Computed values

Compound  Space group  Case  Functional  Average nearest-neighbor distance [angstrom]  Film thickness measured between the outermost atomic centers [angstrom]  Minimum distance between any two atoms [angstrom]
Zn5S3Se2  R3m  (11-20) surface, 7.7 Å film  DFT (PBEsol)  2.304  6.485  2.240